DFT results

1. Al$_{2}$O$_{3}$ (amorphous, 7.2 surface F per nm²), surface Al atom (bonded to 4 O, and to F of the adsorbate; 3.0 Å below the adsorbate-free surface's top heavy atom) beside reacted HF (split into F (on Al) and H (on O)), coverage = 0.90/nm2: HSE06 ΔSCF on r2SCAN+rVV10 geometries (remark: its lab check passed, but had no case like this; one small patch, and a learned potential made the glass; the surface is metastable, as it has a lower form; other products may be lower) core-level Al 2p3/2 binding-energy shift (relative to the substrate's own line) 0.69 eV
2. bare RuAl(110), surface Al atom (bonded to 6 Ru and 3 Al, and to C and W of the adsorbate; 0.1 Å below the adsorbate-free surface's top heavy atom) beside intact adsorbed W(CO)6, coverage 1.00 per nm²: RPBE ΔSCF on r2SCAN+rVV10 geometries (remark: its lab check passed, but had no case like this; at best metastable, as a reacted form is lower) core-level Al 2p3/2 binding-energy shift (relative to the substrate's own line) 0.57 eV